{"formula": "ordered In0.5Ga0.5N", "sg": "P3m1", "case": "neutral In on the Ga site (site 1 of 4), 48-atom supercell, referenced to the pure elements", "xc": "PBEsol", "E_form [eV]": 0.91}
{"formula": "RuCoAl2", "sg": "P4/mmm", "case": "neutral Al on the Co site, 32-atom supercell, referenced to the pure elements", "xc": "r²SCAN", "E_form [eV]": 0.82}
{"formula": "low-temperature orthorhombic La2CuO4", "case": "neutral Cu vacancy, 28-atom supercell, referenced to the pure elements", "xc": "r²SCAN", "remark": "doubtful: it includes the strain energy of another functional's geometry", "E_form [eV]": 1.16}
{"formula": "AlB2-type MgB2", "sg": "P6/mmm", "case": "neutral interstitial H atom, B-rich limit, 24-atom supercell", "xc": "LDA", "E_form [eV]": 0.45}
{"formula": "sinoite (Si2N2O)", "case": "neutral N vacancy, 30-atom supercell, referenced to the pure elements", "xc": "PBE", "remark": "doubtful: it includes the strain energy of another functional's geometry", "E_form [eV]": 5.32}
{"formula": "ScPdSb", "sg": "Imm2", "case": "neutral Sb vacancy, (110) biaxial strain ε = +0.75% (indexed on the ordered crystal's axes), 24 atoms per cell, elemental reference states", "xc": "revTPSS", "remark": "doubtful: it includes the strain energy of another functional's geometry", "E_form [eV]": 4.42}
{"formula": "ordered Hf0.25Zr0.75O2", "sg": "P-42m", "case": "neutral Zr self-interstitial, 24-atom supercell, referenced to the pure elements", "xc": "PBE", "remark": "doubtful: it includes the strain energy of another functional's geometry", "E_form [eV]": 4.01}
{"formula": "SnSi4C5", "sg": "R3m", "case": "neutral H interstitial, 40-atom cell, from the pure elements", "xc": "PBE", "remark": "doubtful: it includes the strain energy of another functional's geometry", "E_form [eV]": 2.03}